Task: estimate the LDA result for a sheet of Ge3S2Te3Se.
Answer: density of electronic states g(E) within roughly 0.2 eV on either side of the Fermi level 0.472 states/eV per atom

Task: estimate the MACE-MPA-0 (machine-learned potential) result for AlAgTe₂ (R3m).
Answer: bulk modulus B_0 35 GPa

Task: estimate the PBEsol result for W₂Al (Fmmm).
Answer: density of electronic states g(E) within roughly 0.2 eV on either side of the Fermi level 0.537 states/eV per atom, average Fermi velocity 5.601 10⁵ m/s, isotropic shear modulus μ (Hill approximation) 108.4 GPa, VRH-averaged elastic modulus E 281.6 GPa, Poisson's ratio (Hill) 0.299 and isotropic aggregate V_P 5.152 km/s

Q: What does rSCAN give for L12 Zn₃Nb?
A: The density of electronic states g(E) within roughly 0.2 eV on either side of the Fermi level is 0.342 states/eV per atom and the average Fermi velocity is 5.553 10⁵ m/s.